Computed values

According to r2SCAN with HSE06 band edges, a Eu atom occupying a Hf lattice site (Eu(Hf)) in HfS2 (Fd-3m, #227) (remark: further charges may be stable) has an E_ZPL (electron capture, initial charge 0) of 1.05 eV, a structural relaxation energy after a defect of charge 0 captures an electron of 0.21 eV, a photoluminescence peak energy for radiative recombination of a conduction-band electron with the defect in charge state 0 of 0.85 eV and an emission linewidth at 300 K for electron capture by the 0 charge state of 0.24 eV.